DFT results

monoclinic TiCu5Au4 (C2/m) / r²SCAN / mean distance from Au to its 12 nearest neighbours 2.740 Å / mean distance from Cu to its 12 nearest neighbours 2.733 Å
(11-20)-oriented rhombohedral HgZn4SeTe4 surface (R3m), thickness t = 8.6 Å / GGA-PBEsol / surface energy 0.24 J/m²
D019 Ti3Sn (P6_3/mmc) / LDA / density of states within about 0.2 eV of the Fermi level 1.114 states/eV per atom
Mg5Bi, slab cut parallel to the (10-10) plane, ~8 Å slab cut parallel to {11-20} of the hexagonal parent structure, with Cd occupying the outermost Mg sites / HSEsol / theoretical band gap 0.00 eV
tetragonal MgBePb2P4 (I-4) / r²SCAN / bulk modulus 62 GPa
(110)-oriented tetragonal Zr2MoAu surface (P4/mmm), thickness t = 7.2 Å / HSE / density of states within about 0.2 eV of the Fermi level 0.670 states/eV per atom
(110)-oriented tetragonal ordered W0.1Mo0.9 surface (P4/mmm), thickness t = 8.9 Å / HSE12 / theoretical band gap 0.00 eV
tetragonal UCo2Ge2 (I4/mmm), Cu at the Co position (CuCo), substitution level 1/10 / GGA-PBEsol (remark: doubtful) / spin polarisation near the Fermi level 53.71 % / net spin moment of the cell 12.82 μB